Calculated properties

Calculations on N<sub>C</sub><sup>0</sup> (next to 4 Hf and 2 Zr) in ZrHfCN (P4mm) (supercell size: 48 atoms, reference: pure elements) with HSE06 (remark: doubtful: it includes the strain energy of another functional's geometry) yield a formation enthalpy of -1.6 eV.
With r2SCAN, we obtain for the (110) surface of ZnCo<sub>2</sub>Si (Fm-3m) (3.9-Å-thick slab) an E<sub>surf</sub> of 1.9 J m-2.
Calculations on H<sub>i</sub><sup>0</sup> in MnCu<sub>2</sub>GeS<sub>4</sub> (Pmn2<sub>1</sub>) (supercell size: 32 atoms, reference: pure elements) with r2SCAN yield a formation enthalpy of 0.9 eV.
Calculations on v<sub>V</sub><sup>0</sup> (site 2 of 2) in VSb<sub>2</sub>Se<sub>4</sub> (C2/m) (28 atoms/cell) with r²SCAN+rVV10 yield a total spin magnetic moment of the cell of 7.011 Bohr magnetons and a highest spin magnetic moment among all atomic sites of 2.499 Bohr magnetons.
With rigid-ion Morse (force field), we obtain for the (110) surface of ZnMgSi<sub>2</sub>O<sub>6</sub> (C2/c) (12.9-Å-thick slab) an E<sub>surf</sub> of 1.2 J m-2.
Calculations on a 2D sheet of LiCN<sub>4</sub>H<sub>2</sub>O with HISS yield a theoretical maximum bandgap in the neighbourhood of the Fermi energy of 6.105 eV and a theoretical energy of the lowest unoccupied state relative to the highest occupied state of 6.105 eV.
Calculations on the (110) surface of Nb5WMn4 (P4/mmm) (4.3 Å film) with HSE06 yield a theoretical E<sub>gap</sub> of 0.0 eV.
With r2SCAN, we obtain for the (11-20) surface of HfCu<sub>2</sub>P<sub>2</sub> (P-3m1) (9.4-Å-thick slab) an E<sub>surf</sub> of 1.3 J m-2.